Q: What does PBEsol give for Co₂SrPAs (I4mm, #107)?
A: The calculated band-gap energy is 0.0 eV.